CsCl-type RuTi (ε_[110] = +2.4%, uniaxial) was studied in GGA-PBE (remark: without LO-TO splitting), where its maximum zone-center phonon frequency (no LO-TO splitting) equals 224 cm⁻¹.
O4SiTi in F-43m (initial space group F-43m) was studied in PBE+U (remark: without LO-TO splitting), where its maximum zone-center phonon frequency (no LO-TO splitting) equals 1041 cm⁻¹.
Cd3Pd in Pm-3m was studied in r2SCAN+rVV10 (remark: without LO-TO splitting), where its maximum zone-center phonon frequency (no LO-TO splitting) equals 160 cm⁻¹.
Within SevenNet-0 (machine-learned potential), HfO3Zn in R3c (remark: without LO-TO splitting) is found to have a maximum zone-center phonon frequency (no LO-TO splitting) of 729 cm⁻¹.
SnGeSeTe in R3m was studied in rVV10 (remark: without LO-TO splitting), where its maximum zone-center phonon frequency (no LO-TO splitting) equals 163 cm⁻¹.
Au3Cd in Pm-3m (at 6 GPa) was studied in AM05 (remark: without LO-TO splitting), where its maximum zone-center phonon frequency (no LO-TO splitting) equals 164 cm⁻¹.
CPtSiSn in R3m (at 16 GPa) was studied in rev-vdW-DF2 (remark: without LO-TO splitting), where its maximum zone-center phonon frequency (no LO-TO splitting) equals 835 cm⁻¹.
Within Tersoff (force field), Ge7Si5 in Cm (remark: without LO-TO splitting) is found to have a maximum zone-center phonon frequency (no LO-TO splitting) of 504 cm⁻¹.
HgIn2Se4 in I-4 (+0.75% biaxial strain in the (001) plane) was studied in PET-MAD-S 1.6 (machine-learned potential) (remark: without LO-TO splitting), where its maximum zone-center phonon frequency (no LO-TO splitting) equals 211 cm⁻¹.
Within GGA-PBE, BaFCl in F-43m (on the lattice of SrFCl) (remark: without LO-TO splitting) is found to have a maximum zone-center phonon frequency (no LO-TO splitting) of 256 cm⁻¹.
Within GGA-PBEsol, I6Na2PbSn in P4/mmm (at 3 GPa) (remark: without LO-TO splitting) is found to have a maximum zone-center phonon frequency (no LO-TO splitting) of 155 cm⁻¹.
ordered SnS0.5Te0.5 in P4/mmm (at 1 GPa) was studied in MACE-MPA-0 (machine-learned potential) (remark: without LO-TO splitting), where its maximum zone-center phonon frequency (no LO-TO splitting) equals 118 cm⁻¹.
Li2MnF4 in Cmmm was studied in GGA-PBEsol (remark: without LO-TO splitting), where its maximum zone-center phonon frequency (no LO-TO splitting) equals 511 cm⁻¹.
Within GGA-PBE, a two-dimensional structure of InS (in-plane uniaxial ε = -0.75%, ⊥ shortest lattice translation) (remark: without LO-TO splitting) is found to have a maximum zone-center phonon frequency (no LO-TO splitting) of 280 cm⁻¹.
CoIrNbRu in Pmmm was studied in GGA-PBEsol (remark: without LO-TO splitting), where its maximum zone-center phonon frequency (no LO-TO splitting) equals 214 cm⁻¹.
GaGeHSr in P3m1 (cell parameters taken from CaGaGeH) was studied in GGA-PBE (remark: without LO-TO splitting), where its maximum zone-center phonon frequency (no LO-TO splitting) equals 1148 cm⁻¹.